According to LDA, MgCdZn$_{4}$O$_{6}$ [Cmmm, #65] (remark: doubtful: the gap is so narrow that the bands may be inverted) has an orientationally averaged effective hole mass (harmonic average) of 0.652 m_e.

According to r2SCAN, a neutral Zn vacancy (next to 4 S) in Cd4Zn2S5Te [P3m1] (36-atom cell) (remark: doubtful: the moment doesn't fit the electron count, so bands are partly filled on this k-mesh) has a total spin magnetic moment of the cell of 1.04 Bohr magnetons and a largest single-site spin moment (m$_{max}$) of 0.271 Bohr magnetons.

At the HSEsol level, a (110)-oriented GaSn$_{2}$Sb surface [I$\bar{4}$2d, #122] (t$_{film}$ = 6.7 Å) shows a D(E) averaged from about 0.2 eV below to about 0.2 eV above E$_{F}$ of 0.166 states/eV per atom.

According to r2SCAN, a neutral C$_\text{i}$ center in Ti$_{3}$AuH$_{3}$ [Pm$\bar{3}$n, #223] (28-site supercell) has a D(E) averaged from about 0.4 eV below to about 0.4 eV above E$_{F}$ of 0.474 states/eV per atom.

At the HISS level, W substituting for Pu in PuRuB4 [Cmmm] (1 in 4) (remark: not the ground state) shows a D(E) averaged from about 0.4 eV below to about 0.4 eV above E$_{F}$ of 0.171 states/eV per atom, a spin polarisation near the Fermi level of -13.52 %, a total spin magnetic moment of the cell of 13.42 Bohr magnetons and a largest single-site spin moment (m$_{max}$) of 4.386 Bohr magnetons.

According to r2SCAN, Y$_{2}$Ni$_{2}$Cu$_{3}$ [C2/m, #12] has a volume of 16.1 Å³ per atom.

At the r2SCAN level, a (001)-oriented Ca$_{2}$MnN$_{3}$ surface [P$\bar{1}$, #2] (t$_{film}$ = 17.3 Å) (remark: doubtful) shows a vacuum work function of 3.08 eV.

At the HSE06 level, a Sb$_\text{Al}$ center in 413 MAX phase Ti$_{4}$AlN$_{3}$ (with 25% antimony) shows a calculated occupied-unoccupied gap of 0.000 eV.

At the LDA level, a S$_\text{O}$ center (site 1 of 3) in Ca$_{2}$AlTaO$_{6}$ [P2$_{1}$/c, #14] (1 out of 24) (remark: doubtful: it includes the strain energy of another functional's geometry) shows a substitution energy of 5.27 eV.

According to r²SCAN+D3(BJ), a neutral Vac$_\text{O}$ center (site 4 of 4) in CaSb$_{2}$O$_{4}$ [C2/m, #12] (28-site supercell) has a mean outward NN displacement Δr around the defect of -0.085 Å and a maximum change in position of a host atom of 0.348 Å.

At the PBEsol level, Co$_{3}$NiCu$_{4}$ [Fmm2, #42] shows a net magnetic moment μ of 0.67 μB per atom.

According to vdW-DF2, La$_{3}$ZrSb$_{5}$ [P6$_{3}$/mcm, #193] has a D(E) averaged from about 0.4 eV below to about 0.4 eV above E$_{F}$ of 0.350 states/eV per atom.